Within r2SCAN, the (100) surface of Nb2C in Pnma (21.7 Å film) is found to have a D(E) averaged from about 0.2 eV below to about 0.2 eV above EF of 0.424 states/eV per atom.
orthorhombic copper germanium selenide(100) (film 8.0 angstroms in thickness) was studied in PBE (remark: doubtful), where its D(E) averaged from about 0.2 eV below to about 0.2 eV above EF equals 0.159 states/eV per atom.
Fe2CoNi(001) in Cmcm, orthorhombic (film 8.2 angstroms in thickness) was studied in PBE, where its D(E) averaged from about 0.2 eV below to about 0.2 eV above EF equals 0.904 states/eV per atom, its spin polarization near the Fermi level equals -63.58 % and its maximum site-projected spin moment equals 2.926 μB.
Within PBE, nickel trialuminide in R-3m, rhombohedral is found to have a D(E) averaged from about 0.2 eV below to about 0.2 eV above EF of 0.345 states/eV per atom.
Within r2SCAN, Nb5CN4 in I4/m, tetragonal is found to have a D(E) averaged from about 0.2 eV below to about 0.2 eV above EF of 0.364 states/eV per atom.
Within r2SCAN+SOC, Zr2NbC2N(10-10) in P-3m1, trigonal (film 11.2 angstroms in thickness) is found to have a D(E) averaged from about 0.2 eV below to about 0.2 eV above EF of 0.347 states/eV per atom.
Within RPBE, rock salt hafnium monocarbide is found to have a D(E) averaged from about 0.2 eV below to about 0.2 eV above EF of 0.138 states/eV per atom.
Within LDA+SOC, a film, in (110) orientation, of tungsten (≈9 Å thick, W → Ta substitution at the outermost W sites) is found to have a D(E) averaged from about 0.2 eV below to about 0.2 eV above EF of 0.611 states/eV per atom.
Fe2VN3 in P3m1, trigonal was studied in PBE, where its D(E) averaged from about 0.2 eV below to about 0.2 eV above EF equals 0.659 states/eV per atom, its spin polarization near the Fermi level equals 29.01 % and its maximum site-projected spin moment equals 0.608 μB.
The (110) surface of RhPt in P4/mmm (9.6 Å film) was studied in revPBE, where its D(E) averaged from about 0.2 eV below to about 0.2 eV above EF equals 1.885 states/eV per atom.
titanium monosilicide(010) in Cmmm, orthorhombic (film 8.4 angstroms in thickness) was studied in vdW-DF-cx, where its D(E) averaged from about 0.2 eV below to about 0.2 eV above EF equals 0.872 states/eV per atom.
Within r2SCAN, Nb2CN in Imm2, orthorhombic is found to have a D(E) averaged from about 0.2 eV below to about 0.2 eV above EF of 0.499 states/eV per atom and an average electron speed at the Fermi level of 3.537 10⁵ m/s.